titanium niobium aluminum carbide Ti3Nb3Al2C4 in No. 156
functional: PBEsol
formation energy: -0.75 eV per atom

Sc2InGaO6 in P-3m1
functional: PBEsol
formation energy: -2.56 eV per atom

ordered NiSi0.25Ge0.75 in No. 31
functional: LDA
formation energy: -0.43 eV per atom

intermetallic Fe3CoPdNi7 in No. 25
functional: PET-OMat-S (machine-learned potential)
formation energy: -0.07 eV per atom

GePS3 in No. 7
functional: vdW-DF2
remark: doubtful: it includes the strain energy of another functional's geometry
formation energy: -0.42 eV per atom

beta-antimony telluride
functional: PBEsol
remark: doubtful: it includes the strain energy of another functional's geometry
formation energy: -0.07 eV per atom
observed: Sb2Te3 (rhombohedral, R-3m): formation enthalpy -56.5 kJ/mol (298 K)

ruthenium nickel silicide RuNiSi4 in No. 166
functional: PBEsol
formation energy: -0.41 eV per atom

InBNAs in No. 156
functional: LDA
formation energy: -0.21 eV per atom

Ba4HfZrTi2O12 in No. 38
functional: r²SCAN
remark: doubtful: it includes the strain energy of another functional's geometry
formation energy: -3.51 eV per atom

yttrium gallium nitride YGa2N3 in No. 71
functional: PBE
formation energy: -0.66 eV per atom

HfGeSiS6 in P2
functional: LDA
remark: doubtful: it includes the strain energy of another functional's geometry
formation energy: -0.54 eV per atom

intermetallic Lu6Co2Sn in No. 71
functional: PBE
formation energy: -0.38 eV per atom

rubidium tungsten oxide RbW2O6 in No. 225
functional: PBE
remark: doubtful: it includes the strain energy of another functional's geometry
formation energy: -2.14 eV per atom

Mo3O5Se4 in Amm2
functional: r²SCAN
remark: doubtful: it includes the strain energy of another functional's geometry
formation energy: -1.15 eV per atom

SnGe2O6 in C2
functional: MACE-MPA-0 (machine-learned potential)
formation energy: -1.70 eV per atom

zirconium tantalum carbide ZrTa2C3 in No. 12
functional: PBE
formation energy: -0.78 eV per atom

intermetallic Cu5AuSn2 in No. 38
functional: PET-OMAD-S (machine-learned potential)
formation energy: -0.02 eV per atom

hafnium zirconium selenide HfZr2Se6 in No. 164
functional: r²SCAN
remark: doubtful: it includes the strain energy of another functional's geometry
formation energy: -1.17 eV per atom

rubidium mercury arsenide RbHg4As3 in No. 123
functional: LAK
remark: doubtful: it includes the strain energy of another functional's geometry
formation energy: 0.15 eV per atom

HfTi2VSe8 in P2/m
functional: PBE
remark: doubtful: it includes the strain energy of another functional's geometry
formation energy: -0.93 eV per atom

indium niobium carbide InNbC2 in No. 186
functional: r²SCAN
formation energy: 0.33 eV per atom

intermetallic MnHg2Pb2 in No. 69
functional: vdW-DF-C09
formation energy: 0.25 eV per atom

sodium lithium vanadium oxide NaLi2V6O12 in No. 147
functional: PBE+U
formation energy: -2.46 eV per atom

cadmium tin sulfide CdSnS2 in No. 99
functional: rev-vdW-DF2
formation energy: -0.37 eV per atom

Hf6C5N in C2/m
functional: r²SCAN
formation energy: -1.32 eV per atom

magnesium cadmium tin oxide MgCdSn2O6 in No. 146
functional: SevenNet-l3i5+D3(BJ) (machine-learned potential)
formation energy: -1.84 eV per atom

Sn3ZrS4Se4 in P-3m1
functional: rev-vdW-DF2
formation energy: -0.71 eV per atom

tantalum vanadium oxide Ta3VO10 in No. 38
functional: PBE
formation energy: -2.65 eV per atom

wurtzite InAs in P63mc
functional: LAK
formation energy: -0.45 eV per atom
observed: InAs (F-43m): formation enthalpy -58.6 kJ/mol (298 K)

Si2As2O in No. 36
functional: PBE
remark: doubtful: it includes the strain energy of another functional's geometry
formation energy: -0.67 eV per atom

strontium silver thallium oxide Sr2AgTlO4 in No. 123
functional: MACE-MPA-0 (machine-learned potential)
formation energy: -1.55 eV per atom

barium zirconium tin oxide Ba3Zr2SnO9 in No. 65
functional: PBE
formation energy: -2.93 eV per atom